Calculated properties

| Formula | System | Theory | Remark | Result |
|---|---|---|---|---|
| otherwise pristine 2×1-reconstructed silicon (001) surface | band of the symmetric Si-H stretch of SiH2 bonded to two Ge (one mode per cell) at the reacting site before the step SiH2* → SiH* + H* (bridging neighbouring atoms of two dimers in one row (Ge and Ge)), 2.4 nm² cell | PBEsol | not checked against measurements | infrared intensity (per cell, field normal to the surface) 31 km/mol |
| α-cristobalite SiO2(101) with 4.9 single silanols per nm² | band of the Mo-O stretch of O bonded to Mo and Si (mixed with the Si-O stretch of O bonded to Mo and Si; bend of OH bonded to Si; one mode per cell) at the reacting site before the step O-MoCl4* + BEt3 → O-MoEtCl3* + BEt2Cl (earlier: MoCl5 binds at O-H and loses Cl as HCl), 1.6 nm² cell | rev-vdW-DF2 | not checked against measurements | infrared intensity (per cell, field normal to the surface) 530 km/mol |
| bare Mo(110) | band of the antisymmetric deformation of CH3 bonded to Ga and Mo (the lower in wavenumber of 2 such; one mode per cell) at the reacting site after the step GaMe3 → GaMe2* + Me*, 1.1 nm² cell | rev-vdW-DF2 | not checked against measurements; the product may have lower forms | infrared intensity (per cell, field normal to the surface) 0.0 km/mol |
| a-InGaZnO₄ terminated by OH at an areal density of 6.9 nm⁻² | band of the Si-N stretch of N bonded to two C and Si (mixed with the symmetric N-C stretch of CH3 bonded to N; one mode per cell) at the reacting site before the step O-H* + O-SiMe2(NMe2)* → (O)2SiMe2* + HNMe2 (earlier: SiMe2(NMe2)2 binds at O-H and loses NMe2 as HNMe2), 1.2 nm² cell | r²SCAN+rVV10 | not checked against measurements; one small patch, and a learned potential made the glass | infrared intensity (per cell, field normal to the surface) 7.4 km/mol |
| β-Si3N4(10-10) with 4.5 NH2 and 4.5 NH per nm² | band of the symmetric N-H stretch of hydrogen-bonded NH2 bonded to Si (one mode per cell) at the reacting site after the step N-H* + SiMe3(NMe2) → N-SiMe3* + HNMe2, 1.3 nm² cell | PBEsol | not checked against measurements; the product may have lower forms; rough, from few k-points | infrared intensity (per cell, summed over both in-plane directions) 230 km/mol |
| clean Ru(0001) surface | band of the symmetric C-H stretch of CH3 bonded to N (one mode per cell) at the reacting site after the step NMe2* → NMe* + CH3* (earlier: NMe2 is adsorbed alone), 1.0 nm² cell | rev-vdW-DF2 | not checked against measurements; the product may have lower forms | infrared intensity (per cell, field normal to the surface) 13 km/mol |
| clean Rh(111) surface | band of the symmetric Rh-C stretch of C bonded to O and three Rh (mixed with the motion of the slab's own bonds; one mode per cell) at the reacting site after the step Ni(CO)4 → Ni(CO)3* + CO*, 1.0 nm² cell | PBEsol | not checked against measurements; the product may have lower forms | infrared intensity (per cell, field normal to the surface) 0.1 km/mol |